Computed values

formula & symmetry & method & hole mass m$_h$ at 22 degrees from [101] [m_e] & hole effective mass along b [m_e] & effective mass of holes at 23° to the c-axis [m_e] \\
\hline
Cu$_2$UO$_2$(AsO$_4$)$_2$ & No. 12 & DFT-r2SCAN & 2.5 & 6.7 & 38 \\